[GGA-PBEsol] Ta2GeTe (Imm2): a = 3.526 angstrom, b lattice parameter = 3.614 angstrom, unit cell dimension c = 11.90 angstrom, volumetric mass density = 12.31 g/cm^3, avg. NN distance r_NN = 2.658 angstrom, minimum atomic pair distance r_min = 2.608 angstrom
[HSE] SnGeSi10 (Pm) (remark: doubtful: it includes the strain energy of another functional's geometry): ΔE_mix vs. P21/m GeSi5 and P21/m SnSi5 = 5.225 meV atom⁻¹